| compound | symmetry | case | method | remark | result |
|---|---|---|---|---|---|
| 3C-SiC | F-43m | Au on C's site, charge +1, no free-carrier scattering, 1e20 defects/cm³ | r²SCAN + T-matrix and Boltzmann transport | this method missed its lab check on dopants that give free carriers; rough, as its electronic state depends on the k-points | lattice thermal conductivity at 300 K with defect scattering from the mass difference only 164 W/m·K |
| bixbyite In$_{2}$O$_{3}$ | - | Zn$_{In}$, C2-symmetric In site, neutral, 1 unpaired electron | PBEsol (partly with r²SCAN force constants) + T-matrix and Boltzmann transport | the same calculation in r2SCAN missed its lab check; leaves out scattering by the defect's spin or reorientation; the change in the bonds probably reaches beyond the atoms calculated; sensitive to a small gap between the defect's levels | κ$_{lat}$(300 K) at a defect concentration of 1×10¹⁷ cm⁻³ 12.8 W/m·K; phonon heat conductivity for 1 × 10¹⁸ defects per cubic centimetre at 300 K 12.8 W/m·K; phonon thermal conductivity at 300 K and a defect density of 1 × 10¹⁹ cm⁻³ 12.7 W/m·K; lattice heat conductivity for 1 × 10²⁰ defects per cubic centimetre at 300 K 11.8 W/m·K; κ$_{ph}$ (T = 300 K, n$_{def}$ = 1 × 10²¹ cm⁻³) 8.33 W/m·K |
| sapphire (Al$_{2}$O$_{3}$) | - | Mn$_{i}$, defect charge +3, spin moment 2 μ$_{B}$, concentration 1·10²⁰ cm⁻³, neglecting scattering by free electrons and holes | PBEsol (partly with r²SCAN force constants) + T-matrix and Boltzmann transport | the same calculation in r2SCAN missed its lab check on dopants that give free carriers; the defect's scattering is probably a little low; leaves out scattering by the defect's spin or reorientation | lattice thermal conductivity perpendicular to the c axis at 300 K 26.5 W/m·K; κ$_{L}$ ∥ c at 300 K 26.8 W/m·K |
| baddeleyite (ZrO$_{2}$) | - | As$_{O}$, 3-fold O site, q = +5, relaxed to an off-site As_i–V_O-like geometry, no phonon–carrier scattering, defect density 1e20 cm⁻³, isotropic average | PBEsol (partly with r²SCAN force constants) + T-matrix and Boltzmann transport | the same calculation in r2SCAN missed its lab check on dopants that give free carriers; the defect's scattering is probably a little low; the host's anharmonic force constants fit less well than usual | phonon thermal conductivity at 300 K with defect-induced force-constant changes but no mass difference 7.01 W/m·K |
| zinc-blende AlAs | F-43m | Cr on Al's site, charge -1, 4 unpaired electrons, no free-carrier scattering, 1e20 defects/cm³ | PBEsol (partly with r²SCAN force constants) + T-matrix and Boltzmann transport | the same calculation in r2SCAN missed its lab check on dopants that give free carriers; leaves out scattering by the defect's spin or reorientation; from a small supercell, whose images affect the defect strongly; sensitive to a small gap between the defect's levels | lattice thermal conductivity at 300 K with defect scattering from the mass difference only 61.2 W/m·K |
| zinc-blende InAs | - | La$_{In}$, electrically neutral | PBEsol (partly with r²SCAN force constants) + T-matrix and Boltzmann transport | the same calculation in r2SCAN missed its lab check; from a small supercell, whose images affect the defect strongly; the host's gap nearly or wholly closes in this functional | κ$_{lat}$(300 K) at a defect concentration of 1×10¹⁷ cm⁻³ 20.6 W/m·K; phonon heat conductivity for 1 × 10¹⁸ defects per cubic centimetre at 300 K 19.5 W/m·K; phonon thermal conductivity at 300 K and a defect density of 1 × 10¹⁹ cm⁻³ 15.1 W/m·K; lattice heat conductivity for 1 × 10²⁰ defects per cubic centimetre at 300 K 8.51 W/m·K; κ$_{ph}$ (T = 300 K, n$_{def}$ = 1 × 10²¹ cm⁻³) 3.88 W/m·K |
| BN | F-43m | interstitial Cl, charge +1, no free-carrier scattering | PBEsol (partly with r²SCAN force constants) + T-matrix and Boltzmann transport | the same calculation in r2SCAN missed its lab check on dopants that give free carriers; the defect's scattering is probably a little low; may not be converged in the phonon mesh; from a small supercell, whose images affect the defect strongly; rough, as an atom is too loosely held to be harmonic; rough, as its distortion may be an artifact of one k-point | κ$_{lat}$(300 K) at a defect concentration of 1×10¹⁷ cm⁻³ 864 W/m·K; phonon heat conductivity for 1 × 10¹⁸ defects per cubic centimetre at 300 K 831 W/m·K; phonon thermal conductivity at 300 K and a defect density of 1 × 10¹⁹ cm⁻³ 643 W/m·K; lattice heat conductivity for 1 × 10²⁰ defects per cubic centimetre at 300 K 250 W/m·K; κ$_{ph}$ (T = 300 K, n$_{def}$ = 1 × 10²¹ cm⁻³) 47.4 W/m·K |
| tetragonal rutile SnO$_{2}$ | - | Mg$_{i}$, direction-averaged, q = +2, n$_{def}$ = 1e20 cm⁻³, carrier-phonon scattering not included | PBEsol (partly with r²SCAN force constants) + T-matrix and Boltzmann transport | the same calculation in r2SCAN missed its lab check on dopants that give free carriers; the defect's scattering is probably a little low | lattice contribution to thermal conductivity at 300 K including boundary scattering with L$_{b}$ = 20 nm 8.44 W/m·K; lattice contribution to thermal conductivity at 300 K including boundary scattering with L$_{b}$ = 100 nm 14.1 W/m·K; lattice contribution to thermal conductivity at 300 K including boundary scattering with L$_{b}$ = 1000 nm 21.0 W/m·K |
| wurtzite ZnO | P63mc | B on O's site, charge +3, B relaxed off the site, like an interstitial beside a vacancy, no free-carrier scattering, averaged over directions | r²SCAN + T-matrix and Boltzmann transport | this method missed its lab check on dopants that give free carriers; the defect's scattering is probably a little low | κ$_{lat}$(300 K) at a defect concentration of 1×10¹⁷ cm⁻³ 47.9 W/m·K; phonon heat conductivity for 1 × 10¹⁸ defects per cubic centimetre at 300 K 46.5 W/m·K; phonon thermal conductivity at 300 K and a defect density of 1 × 10¹⁹ cm⁻³ 37.6 W/m·K; lattice heat conductivity for 1 × 10²⁰ defects per cubic centimetre at 300 K 18.2 W/m·K; κ$_{ph}$ (T = 300 K, n$_{def}$ = 1 × 10²¹ cm⁻³) 5.85 W/m·K |
| zinc-blende InP | No. 216 | Al$_{i}$, defect charge +2, spin moment 1 μ$_{B}$, 1×10²⁰ defects per cm³, phonon-electron scattering not included | r²SCAN + T-matrix and Boltzmann transport | this method missed its lab check on dopants that give free carriers; the defect's scattering is probably a little low; leaves out scattering by the defect's spin or reorientation | lattice contribution to thermal conductivity at 300 K including boundary scattering with L$_{b}$ = 20 nm 3.32 W/m·K; lattice contribution to thermal conductivity at 300 K including boundary scattering with L$_{b}$ = 100 nm 6.78 W/m·K; lattice contribution to thermal conductivity at 300 K including boundary scattering with L$_{b}$ = 1000 nm 14.3 W/m·K |
| zinc-blende BP | No. 216 | C$_{i}$, electrically neutral | PBEsol (partly with r²SCAN force constants) + T-matrix and Boltzmann transport | the same calculation in r2SCAN missed its lab check; rough, as it's largely extrapolated to long waves; from a small supercell, whose images affect the defect strongly; the force constants are rough | κ$_{ph}$ (T = 300 K, n$_{def}$ = 1 × 10²¹ cm⁻³) 33.0 W/m·K |
| cubic AlSb | - | N$_{Sb}$, charge state -1, 1 unpaired electron, free-carrier scattering neglected | r²SCAN + T-matrix and Boltzmann transport | this method missed its lab check on dopants that give free carriers; the defect's scattering is probably a little low; leaves out scattering by the defect's spin or reorientation | κ$_{lat}$(300 K) at a defect concentration of 1×10¹⁷ cm⁻³ 62.5 W/m·K; phonon heat conductivity for 1 × 10¹⁸ defects per cubic centimetre at 300 K 60.2 W/m·K; phonon thermal conductivity at 300 K and a defect density of 1 × 10¹⁹ cm⁻³ 47.4 W/m·K; lattice heat conductivity for 1 × 10²⁰ defects per cubic centimetre at 300 K 23.4 W/m·K; κ$_{ph}$ (T = 300 K, n$_{def}$ = 1 × 10²¹ cm⁻³) 8.21 W/m·K |
| zinc-blende GaP | F-43m | Ru on Ga's site, charge +1, no free-carrier scattering | PBEsol (partly with r²SCAN force constants) + T-matrix and Boltzmann transport | the same calculation in r2SCAN missed its lab check on dopants that give free carriers; the defect's scattering is probably a little low; from a small supercell, whose images affect the defect strongly | κ$_{lat}$(300 K) at a defect concentration of 1×10¹⁷ cm⁻³ 96.9 W/m·K; phonon heat conductivity for 1 × 10¹⁸ defects per cubic centimetre at 300 K 96.4 W/m·K; phonon thermal conductivity at 300 K and a defect density of 1 × 10¹⁹ cm⁻³ 92.3 W/m·K; lattice heat conductivity for 1 × 10²⁰ defects per cubic centimetre at 300 K 68.7 W/m·K; κ$_{ph}$ (T = 300 K, n$_{def}$ = 1 × 10²¹ cm⁻³) 32.4 W/m·K |
| zinc-blende Ge$_{0.5}$Si$_{0.5}$ | - | Cd$_{Si}$, ordered model, q = -2, without phonon-carrier scattering | HSE06 (partly with r²SCAN force constants) + T-matrix and Boltzmann transport | the same calculation in r2SCAN missed its lab check on dopants that give free carriers; the real, disordered material conducts heat much less well | κ$_{lat}$(300 K) at a defect concentration of 1×10¹⁷ cm⁻³ 131 W/m·K; phonon heat conductivity for 1 × 10¹⁸ defects per cubic centimetre at 300 K 119 W/m·K; phonon thermal conductivity at 300 K and a defect density of 1 × 10¹⁹ cm⁻³ 87.2 W/m·K; lattice heat conductivity for 1 × 10²⁰ defects per cubic centimetre at 300 K 42.7 W/m·K; κ$_{ph}$ (T = 300 K, n$_{def}$ = 1 × 10²¹ cm⁻³) 15.9 W/m·K |
| cubic BAs | F-43m | Ni on B's site, charge +1, no free-carrier scattering | PBEsol (partly with r²SCAN force constants) + T-matrix and Boltzmann transport | the same calculation in r2SCAN missed its lab check on dopants that give free carriers; rough, as it's largely extrapolated to long waves; rough, as its electronic state depends on the k-points; the force constants are rough; sensitive to a small gap between the defect's levels | κ$_{ph}$ (T = 300 K, n$_{def}$ = 1 × 10²¹ cm⁻³) 24.5 W/m·K |
| diamond (C) | - | W$_{C}$, charge state -1, 1 unpaired electron, free-carrier scattering neglected | r²SCAN + T-matrix and Boltzmann transport | this method missed its lab check on dopants that give free carriers; leaves out scattering by the defect's spin or reorientation; rough, as it's largely extrapolated to long waves; rough, as its electronic state depends on the k-points; the force constants are rough | κ$_{ph}$ (T = 300 K, n$_{def}$ = 1 × 10²¹ cm⁻³) 72.8 W/m·K |